We ran MACE-MPA-0 (machine-learned potential) on a (10-10)-oriented surface of trigonal W<sub>2</sub>Mo in No. 164 (film 11.5 angstroms in thickness) and found that its γ<sub>surf</sub> is 3.64 J m⁻².

We ran PET-OMAD-S (machine-learned potential) on a neutral titanium vacancy in tetragonal Zr<sub>2</sub>TiN<sub>3</sub> in No. 139 (30-atom supercell, referenced to the pure elements) and found that its E<sub>f</sub> is 2.83 eV.

We ran MACE-MPA-0 (machine-learned potential) on a neutral H interstitial in LuScSi2O7 in C2 (33-atom cell, from the pure elements) and found that its E<sub>f</sub> is 0.40 eV.

When monoclinic ordered W<sub>0.25</sub>Mo<sub>0.75</sub>S<sub>2</sub> in No. 6 is calculated with SevenNet-l3i5+D3(BJ) (machine-learned potential), the volume is 17.3 A^3/atom.